Simulation summary

Within r2SCAN+rVV10//rev-vdW-DF2, the reaction Ru(EtCp)(dmpd)* + H* → Ru(EtCp)* + Hdmpd* on Ru(0001) (Hdmpd: 2,4-dimethyl-1,3-pentadiene, dmpd: 2,4-dimethylpentadienyl) (remark: this method puts whole depositions too far uphill; an adsorbed state has a lower form, perhaps behind a barrier) is found to have a reaction energy (each species adsorbed separately) of -2.42 eV.
The reaction TiCl4 → TiCl3* + Cl* at a full inhibitor layer of acetylacetone (enol) (bound by Hacac → C5H7O2* + ½ H2; 3.4 per nm²), less one molecule per cell, on bare (100) face of TiN (supercell area of 1.78 nm²) was studied in rev-vdW-DF2//r2SCAN+rVV10 (remark: not checked against measurements), where its reaction energy (from the separated reactants to the adsorbed products) equals -2.83 eV.
the reaction CpH* → (Cp)* + H* on Sc/Si-terminated ScSi(010) (axes c < a < b) was studied in r2SCAN+rVV10//rev-vdW-DF2 (remark: not checked against measurements), where its reaction energy (each species adsorbed separately) equals -1.05 eV.
Within HSE06-D3(BJ)//r2SCAN+rVV10, the reaction O-H* + O-Ru(C5H5)* → (O)2Ru* + CpH (later ligand exchange; following O-H* + RuCp2 → O-Ru(C5H5)* + CpH; the grafted Ru is bonded to one O and one OH of the surface) on amorphous SiO2 with 4.1 OH per nm² (1.45 nm² cell) (remark: not checked against measurements; one patch of a glass that a learned potential made) is found to have a reaction energy (to the separated products, at the best site found) of 3.36 eV.
The reaction O-H* + Hf(NMe2)4 → O-Hf(NMe2)3* + HNMe2 (Hf(NMe2)4 = tetrakis(dimethylamido)hafnium) at a full inhibitor layer of acetic acid (bound by AcOH + OH* → C2H3O2* + H2O; 4.1 per nm²), less one molecule per cell, on amorphous MoO<sub>3</sub> with 4.1 × 10¹⁴ OH/cm² (model of Mo native oxide) (supercell area of 1.46 nm²) was studied in rev-vdW-DF2//r2SCAN+rVV10 (remark: not checked against measurements; a structure isn't fully relaxed; its electronic state is in doubt; one patch of a glass that a learned potential made; the reference layer relaxed to a lower form), where its reaction energy (from the separated reactants to the adsorbed products) equals -2.34 eV.
Within optB88-vdW//rev-vdW-DF2, the elementary step C2* → 2C* on aluminum-terminated Al<sub>3</sub>Ti(110) (remark: not checked against measurements) is found to have a reaction energy (each species adsorbed separately) of 0.61 eV.
Within rev-vdW-DF2, the reaction SiH2* → SiH* + H* on Si-terminated NiSi2(111) (remark: not checked against measurements) is found to have a reaction energy (each species adsorbed separately) of -0.10 eV.
The reaction MoCl5 → MoCl4* + Cl* at a full inhibitor layer of 1,2,4-triazole (bound by triazole → C2H3N3*; 2.6 per nm²) on clean (110) surface of molybdenum (supercell area of 1.54 nm²) was studied in optB88-vdW//r2SCAN+rVV10 (remark: not checked against measurements), where its reaction energy (from the separated reactants to the adsorbed products) equals -3.49 eV.
The reaction H* + H* → H2(g) (recombinative desorption) at neighbouring atoms of two dimers in one row (Ge-H and Ge-H) on H-covered Si0.75Ge0.25(001)-2×1, strained to the lattice of Si (−1.0%) (2.36 nm² cell) was studied in HSE06-D3(BJ)//r2SCAN+rVV10 (remark: not checked against measurements; one random arrangement of the alloy), where its reaction energy (to the separated products) equals 1.79 eV, its reaction energy (to the adsorbed products, before desorption) equals 1.71 eV and its desorption energy of the gaseous product equals 0.08 eV.
Within RPBE//rev-vdW-DF2, the reaction CH3NCH* → CH3N* + CH* on Al-terminated RuAl(100) (remark: not checked against measurements) is found to have a reaction energy (each species adsorbed separately) of 0.90 eV.
The etch step *AlCl + HCl(g) → *AlCl-Cl + H (on 1 Cl) (HCl splitting its H-Cl bond) on chlorinated (0001) surface of α-Al<sub>2</sub>O<sub>3</sub> bearing 5.1 terminal chlorine atoms and 5.1 bridging OH groups per square nanometer (in-plane cell area of 1.37 nm²) was studied in r2SCAN+rVV10 (remark: not checked against measurements; other bonds change too; the product isn't quite the equation's), where its reaction energy (from the separated reactants to the product) equals -0.20 eV.
Within RPBE//rev-vdW-DF2, dissociation of adsorbed H<sub>2</sub> into 2 adsorbed H atoms on Ir(111) at a F precoverage of 13.6 nm⁻² (A = 1.03 nm²) (remark: not checked against measurements) is found to have a reaction energy (each species adsorbed separately) of 0.02 eV.
the dissociation of adsorbed SiHF<sub>2</sub> into adsorbed SiHF and adsorbed F on the Si-terminated (021) surface of C49-TiSi<sub>2</sub> (indexed with a < c < b) was studied in rev-vdW-DF2 (remark: not checked against measurements), where its reaction energy (each species adsorbed separately) equals 0.14 eV.
Within RPBE//rev-vdW-DF2, NH<sub>2</sub>* dissociation to NH* + H* over the Ru/Si-terminated CsCl-type RuSi(110) slab (remark: not checked against measurements) is found to have a reaction energy (each species adsorbed separately) of 0.22 eV.
CH<sub>3</sub>C(CH<sub>2</sub>)OH* → CH<sub>3</sub>C(CH)OH* + H* on Ni(111) was studied in rev-vdW-DF2 (remark: not checked against measurements), where its reaction energy (each species adsorbed separately) equals -0.17 eV.
Within RPBE//rev-vdW-DF2, the reaction HI* → H* + I* on Mo/N-terminated β-Mo2N(001) (remark: not checked against measurements) is found to have a reaction energy (each species adsorbed separately) of -2.16 eV.
Within r2SCAN+rVV10//rev-vdW-DF2, the reaction Rh(C2H4)2(Cp)* → Rh(cyclo[CCHCHCHCH])(C2H4)2* + H* on Rh(211) (remark: this method puts whole depositions too far uphill; the slab's lower magnetic state isn't used) is found to have a reaction energy (each species adsorbed separately) of -1.56 eV.
CHNH<sub>2</sub>_ads → CHNH_ads + H_ads on silicon-terminated tetragonal MoSi<sub>2</sub>(112) was studied in RPBE//rev-vdW-DF2 (remark: not checked against measurements; the surface itself rearranges), where its reaction energy (each species adsorbed separately) equals -0.15 eV.
the reaction CH3CH(CH3)NCHCHNC(CH)CH3* → CH3C(CH)NCHCHNC(CH3)CH3* + H* on Al/Ni-terminated NiAl(110) was studied in optB88-vdW//rev-vdW-DF2 (remark: not checked against measurements), where its reaction energy (each species adsorbed separately) equals 0.36 eV.
Within optB88-vdW//r2SCAN+rVV10, the reaction O-H* + MoOCl4 → O-MoOCl3* + HCl on a-Ta<sub>2</sub>O<sub>5</sub> (4.7 OH/nm²) (supercell area of 1.27 nm²) (remark: not checked against measurements; one patch of a glass that a learned potential made; other bonds change too; the slab has a lower form) is found to have a reaction energy (from the separated reactants to the adsorbed products) of -1.93 eV, a reaction energy (from the separated reactants to the separated products) of -1.44 eV and a desorption energy of the gaseous product of 0.50 eV.
The reaction 2 As (top layer) → As2(g) + a dimer vacancy (desorption of a group V dimer) at the two atoms of one dimer (bare As and bare As) on clean GaAs(001)-β2(2×4), strained by +3.0% in its plane (upper dimer, 2.71 nm² supercell) was studied in RPBE//r2SCAN+rVV10 (remark: not checked against measurements; for the first to leave a perfect terrace), where its reaction energy (to the separated products) equals 2.42 eV.
Within optB88-vdW//r2SCAN+rVV10, the reaction O-H* + MoO2Cl2 → O-MoO2Cl* + HCl at a full inhibitor layer of (dimethylamino)trimethylsilane (bound by SiMe3(NMe2) + H* → SiC3H9* + C2H7N; 2.0 per nm²) on β-Si3N4(0001) with 6.0 OH and 6.0 NH per nm² (1.50 nm² cell) (remark: not checked against measurements; the slab has a lower form) is found to have a reaction energy (from the separated reactants to the separated products) of 0.43 eV.
the conversion of Al(CH<sub>3</sub>CH(CH<sub>2</sub>)CH<sub>3</sub>)3* and IrF<sub>6</sub>* into Al(CH<sub>3</sub>CH(CH<sub>2</sub>)CH<sub>3</sub>)3F* and IrF<sub>5</sub>* on aluminum/iridium-terminated IrAl(110) was studied in r2SCAN+rVV10//rev-vdW-DF2 (remark: this method puts whole depositions too far uphill; the surface itself rearranges; a bond is so stretched that an adsorbate may be little more than its pieces), where its reaction energy (each species adsorbed separately) equals -2.66 eV.
Within RPBE//rev-vdW-DF2, C<sub>2</sub>H<sub>5</sub>_ads → C<sub>2</sub>H<sub>4</sub>_ads + H_ads on silicon-terminated tetragonal WSi<sub>2</sub>(112) (remark: not checked against measurements) is found to have a reaction energy (each species adsorbed separately) of 0.41 eV.
The reaction Si-CH3 + H2 → Si-H + CH4 of one molecule with one Si-CH3 bond in organosilicate glass (SiCOH) with CH3/Si = 1 (Si<sub>22</sub>C<sub>22</sub>O<sub>33</sub>H<sub>66</sub> model) (one bond chosen for a low TS, 1.85 Å long, coordination 2 O + 2 C at the attacked Si and 3 H + 1 Si at the leaving C, angles to the bond at that C 111°, 111°, 113°) was studied in rev-vdW-DF2 on r2SCAN+rVV10 geometries (remark: the same calculation in r2SCAN+rVV10 missed its lab check on reaction energies; the glass is a bond-switching model), where its reaction energy (from the free gas and the empty glass, with the by-product removed to the gas, negative if favourable) equals -0.02 eV.
The reaction BH3(g) → BH2* + H* (dissociative adsorption) at the two atoms of one dimer (bare Si and bare Si) on Cl/Si(001)-(2×1), Cl-covered everywhere but the reaction site (surface supercell of 2.36 nm²) was studied in RPBE//r2SCAN+rVV10 (remark: not checked against measurements), where its reaction energy (from the separated reactants to the product) equals -1.72 eV.
Within RPBE//rev-vdW-DF2, Al(C<sub>2</sub>H<sub>5</sub>)Cl<sub>2</sub>* → Al(C<sub>2</sub>H<sub>5</sub>)Cl* + Cl* on the Al-terminated θ-CuAl<sub>2</sub>(001) surface (remark: this method puts whole depositions too far uphill) is found to have a reaction energy (each species adsorbed separately) of -0.04 eV.
The reaction Ru(C6H6)(chd) → Ru(C6H6)* + chd (Ru(C6H6)(chd) = (benzene)(1,3-cyclohexadiene)ruthenium) on AlN(0001) with θ(NH<sub>2</sub>) = 0.75 and θ(NH<sub>3</sub>) = 0.25 per top-layer Al atom (supercell area of 1.00 nm²) was studied in r2SCAN+rVV10 (remark: not checked against measurements; the polar slab has an unscreened field), where its reaction energy (from the separated reactants to the adsorbed products) equals 1.58 eV, its reaction energy (from the separated reactants to the separated products) equals 2.25 eV and its desorption energy of the gaseous product equals 0.67 eV.
cyclo[CH(O)CHCHCHCH]_ad → CHCHCHCHCHO_ad on the (0001) surface of Co was studied in optB88-vdW//rev-vdW-DF2 (remark: not checked against measurements), where its reaction energy (each species adsorbed separately) equals -0.18 eV.
The reaction Si-CH3 + HBr → Si-Br + CH4 of one molecule with one Si-CH3 bond in low-k organosilicate glass (SiCOH) with a 2:3 CH3:Si ratio (Si<sub>27</sub>C<sub>18</sub>O<sub>45</sub>H<sub>54</sub> supercell) (one bond chosen for a low TS, 1.85 Å long, coordination 3 O + 1 C at the attacked Si and 3 H + 1 Si at the leaving C, angles to the bond at that C 110°, 111°, 112°) was studied in PBE0-D3(BJ) on r2SCAN+rVV10 geometries (remark: the same calculation in r2SCAN+rVV10 missed its lab check on reaction energies; the glass is a bond-switching model), where its reaction energy (from the free gas and the empty glass, with the by-product removed to the gas, negative if favourable) equals -1.07 eV.
Within optB88-vdW//rev-vdW-DF2, the elementary step Ti(C<sub>2</sub>H<sub>5</sub>)Br<sub>3</sub>* → TiBr<sub>3</sub>* + C<sub>2</sub>H<sub>5</sub>* on Al-terminated γ-phase TiAl(110) (remark: this method puts whole depositions too far uphill) is found to have a reaction energy (each species adsorbed separately) of 0.26 eV.
Within rev-vdW-DF2, the elementary step CH<sub>2</sub>CH* → CH<sub>2</sub>* + CH* on Si-terminated PtSi(011) (b < a < c setting) (remark: not checked against measurements; the surface itself rearranges) is found to have a reaction energy (each species adsorbed separately) of 1.36 eV.